Computed values

- CuInSnO₄ in Pmc2₁, orthorhombic, at 10 gigapascals: r²SCAN lattice constant a 3.146 Å, lattice constant b 9.362 Å, lattice constant c 5.338 Å, density 7.628 g/cm³, mean distance to the nearest neighbour 2.081 Å, shortest distance from Cu to its first shell of neighbours 2.114 Å